Crystal & System & Method & Remark & Result \\
\hline
O interstitial at the a-SiO$_{2}$/a-InGaZnO$_{4}$ interface, structural model 2 & 6.3 Å into the amorphous InGaZnO4 from interface 2, bonded to 1 Ga + 1 In + 1 Zn at charge +2, bonded to 1 Ga + 1 In + 1 Zn at charge -2 & TASK & one site in one model; a metastable level in HSE06; the glass itself may hold the carrier; the defect moves or rebonds away from this site; its depth differs with its charge; the same calculation in HSE06 missed its lab check & thermodynamic transition level ε(0/-1) relative to the valence band maximum of amorphous InGaZnO$_{4}$ 0.81 eV \\
N on O's site near the interface of amorphous Al2O3 on amorphous InGaZnO4 & 2.6 Å into the amorphous Al2O3 from interface 2, at a site bonded to 2 Al & TASK & one site in one model; the same calculation in HSE06 missed its lab check & thermodynamic transition level ε(0/-1) relative to the valence band maximum of amorphous InGaZnO$_{4}$ 1.78 eV \\
complex of a Ga vacancy and added H near the a-HfO$_{2}$/a-InGaZnO$_{4}$ heterointerface & in the amorphous InGaZnO$_{4}$, 1.0 Å away from interface 1 & HISS & one site in one model; a metastable level in HSE06; the defect moves or rebonds away from this site; includes a wider rearrangement of the stack; the same calculation in HSE06 missed its lab check & thermodynamic transition level ε(-1/-2) relative to the valence band maximum of amorphous InGaZnO$_{4}$ 1.78 eV \\